We ran DFT-r2SCAN on HfGaAl [Pmma] (remark: doubtful: the k-mesh, or the interpolation on it, may be too coarse) and found that its a is 4.375 Å and its b-axis lattice constant is 3.137 Å.

We ran MN12-SX on W3MoSe8 [P-6m2] and found that its calculated E$_{g}$ is 1.34 eV.

We ran MS2 on CsAg$_{2}$RhF$_{6}$ [R$\bar{3}$] (remark: doubtful: it includes the strain energy of another functional's geometry) and found that its heat of formation is -1.61 eV per atom.

We ran vdW-DF2 on CoSiN$_{2}$ [P6$_{3}$/mmc] and found that its bulk elastic modulus is 168 GPa.

When BaSrMgB$_{2}$S$_{6}$ [Cm] is calculated with r2SCANh, the calculated E$_{g}$^dir is 2.714 eV.

When Gd$_{2}$La$_{2}$O$_{3}$N [Pm] is calculated with DFT-r2SCAN, the Hill-averaged Poisson ratio is 0.254, the polycrystalline P-wave velocity is 5.423 km s⁻¹, the polycrystalline transverse sound velocity is 3.114 km s⁻¹ and the Debye temperature from elastic constants is 408.5 K.

When ordered Mg$_{0.2}$Zn$_{0.8}$Se [I$\bar{4}$m2] (biaxially strained by -4.5% in the (001) plane, cell otherwise fixed) is calculated with HISS, the calculated E$_{g}$^dir is 3.428 eV.

We ran r2SCAN+rVV10 on Rb6H4IBr [C2/m] and found that its heat of formation is -0.83 eV per atom.

When Cd$_{4}$SSe$_{2}$Te [P3m1] is calculated with DFT-r2SCAN (remark: without LO-TO splitting), the highest-frequency Γ mode without LO–TO splitting is 272 cm⁻¹.

We ran HISS on NaNiCl₃ [R3̄, rhombohedral] and found that its isotropic shear modulus μ (Hill approximation) is 16.98 GPa, its polycrystalline Young's modulus (Hill) is 43.83 GPa, its C11 is 65.10 GPa, its C12 is 26.22 GPa, its C13 is 20.82 GPa and its C33 is 50.91 GPa.

When ordered Sc$_{0.75}$Al$_{0.25}$N [Pmmn] is calculated with PET-OMAD-S (machine-learned potential), the mean atomic volume is 10.5 Å3/atom.

When titanium monosilicide [Cmcm] is calculated with DFT-r2SCAN, the polycrystalline transverse sound velocity is 4.769 km s⁻¹ and the Debye temperature from elastic constants is 641.6 K.

When ordered AlAs$_{0.5}$Sb$_{0.5}$ [P3m1] (-0.5% (0001) biaxial strain) is calculated with PBE0, the calculated E$_{g}$ is 1.60 eV.

When Sc$_{3}$RhNi$_{2}$ [P4/mmm] is calculated with DFT-r2SCAN, the mean atomic volume is 15.9 Å3/atom.

When barium cyanamide [R$\bar{3}$m] (+1% (0001) biaxial strain) is calculated with DFT-HSE06, the calculated E$_{g}$ is 3.95 eV.

When SrCu$_{3}$S$_{3}$O [Pm] is calculated with MACE-MPA-0 (machine-learned potential), the isotropic shear modulus μ (Hill approximation) is 14.55 GPa, the polycrystalline Young's modulus (Hill) is 39.86 GPa, the largest normal-mode wavenumber at the simulation cell's Brillouin-zone center is 367.8 cm⁻¹, the Hill-averaged Poisson ratio is 0.370, the polycrystalline P-wave velocity is 4.155 km s⁻¹ and the polycrystalline transverse sound velocity is 1.888 km s⁻¹.

When ordered Sn$_{0.5}$Si$_{0.5}$O$_{2}$ [Cmmm] (+1% (010) biaxial strain) is calculated with DFT-HSE06, the calculated E$_{g}$ is 3.84 eV.

We ran PET-OMAD-S (machine-learned potential) on TeN$_{2}$ [Fd$\bar{3}$m] (in the WN$_{2}$ lattice) and found that its wavenumber of the lowest-lying optical phonon at the Brillouin zone centre (negative if imaginary) is -334.4 cm⁻¹.

When TaV$_{2}$N$_{3}$ [P6$_{3}$mc] is calculated with DFT-PBEsol (remark: doubtful), the phonon-limited basal-plane resistivity at 300 K is 122.5 μΩ cm, the c-axis resistivity due to electron-phonon scattering at 300 K is 199.8 μΩ cm, the dimensionless electron–phonon coupling λ$_{el}$-ph is 0.574 and the average distance an electron travels between collisions at 300 K is 2.330 nm.

We ran CHGNet 0.3.0 (machine-learned potential) on In$_{2}$PbBr$_{2}$I$_{2}$ [C2/m] (biaxially strained by +2.4% in the (100) plane, cell otherwise fixed) and found that its elastic strain energy is 2.951 meV atom⁻¹ and its average of the two in-plane principal stresses (tension taken as positive) is 0.486 GPa.

When CsClF$_{2}$ [R$\bar{3}$m] is calculated with DFT-PBEsol, the mean atomic volume is 29.4 Å3/atom.

When NbIrSn [F$\bar{4}$3m] is calculated with PBEsol on HSE06 bands with spin–orbit coupling, the orientation-averaged electron mobility at 300 K is 511.3 cm²/Vs, the mean μ$_{e}$ in the strained plane at 300 K is 511.3 cm²/Vs, the μ$_{e}$ at 300 K (⊥ strained plane) is 511.3 cm²/Vs, the directionally averaged hole mobility at 300 K is 85.89 cm²/Vs, the in-plane averaged hole mobility μ$_{h}$ (strained plane, T = 300 K) is 85.89 cm²/Vs and the μ$_{h}$,⊥ (⊥ to strained plane, T = 300 K) is 85.89 cm²/Vs.

We ran r2SCAN+SOC on Hf$_{2}$Sb [I4/mmm] and found that its electronic DOS in a window of about ±0.2 eV centered on the Fermi energy is 0.782 states/eV per atom and its average v$_{F}$ is 3.002 10⁵ m/s.

When TaV$_{3}$Mo$_{4}$ [Pmmm] is calculated with DFT (LDA), the heat of formation is -0.12 eV per atom.